Computed values

crystal & system & functional & remark & initial-state contribution to the In 1s binding energy shift from the average over In atoms in the defect-free film [eV] & change in the atom's initial-state In 1s binding energy on introducing the defect [eV] \\
\hline
amorphous InGaZnO4 (cooled at 270 K/ps) & In atom (bonded to 4 O; to 5 O without the defect; 2.54 Å from the defect) at interstitial H (charge -1; as H on metal; nearest metals Ga at 1.6 Å, Ga at 2.3 Å, In at 2.5 Å, Ga at 3.0 Å and Ga at 3.2 Å) & DFT-r2SCAN & not checked against measurements; a learned potential made the glass; usually not the lowest form at this charge; without the cell's charged background, about 0.2 eV higher per unit of positive charge; with the core hole its sign may differ & 0.22 & 0.48 \\